Computed values

LDA gives CuC<sub>2</sub>N<sub>3</sub> (space group Cmcm) (remark: doubtful: it relaxed to a cell whose proportions differ from the given one's by over 8%) a calculated smallest valence-to-conduction band gap at the same k-point of 1.954 eV.